When ordered LiTa₀.₅Nb₀.₅O₃ (R3) (+4.5% [11̄00]/[112̄0] shear strain) is calculated with GGA-PBEsol, the hole effective mass (harmonic mean over directions) is 1.868 m₀, the E(ε) − E(0) is 5.331 meV atom⁻¹ and the shear component of the stress tensor is 3.634 GPa.
We ran GGA-PBEsol on ZrV₄N₅ (Immm) (uniaxial [100] strain of +2.4%, laterally clamped) (remark: doubtful) and found that its E(ε) − E(0) is 7.726 meV atom⁻¹.
We ran GGA-PBEsol on HfAuAl (F4̄3m) and found that its Voigt–Reuss–Hill shear modulus is 63.41 GPa, its Hill Young's modulus E_H is 164.8 GPa, its stiffness matrix element C11 is 203.0 GPa, its stiffness matrix element C12 is 104.3 GPa and its stiffness matrix element C44 is 74.97 GPa.
When rutile IrO₂ (biaxially strained by -1.5% in the (001) plane) is calculated with GGA-PBEsol, the strain perpendicular to the (001) plane is 0.988 %.
When Al₃NSb₂ (P3m1) (biaxially strained by -3.6% in the (0001) plane) is calculated with r2SCAN+rVV10 (remark: doubtful: it includes the strain energy of another functional's geometry), the E(ε) − E(0) is 14.71 meV atom⁻¹.
We ran GGA-PBEsol on Fe₂Co₃Pt (Cmmm) and found that its d_max from Pt to its first coordination shell is 2.857 Å.
We ran GFN1-xTB (tight binding) on W4Se7Te (P3m1) (-4.5% biaxial strain in the (0001) plane, other dimensions held) and found that its E(ε) − E(0) is 55.35 meV atom⁻¹ and its mean in-plane stress (negative in compression) is -11.69 GPa.
We ran SevenNet-0 (machine-learned potential) on MgGe₂SnO₅ (P3m1) (remark: doubtful: it includes the strain energy of another functional's geometry) and found that its formation energy is -1.40 eV/atom.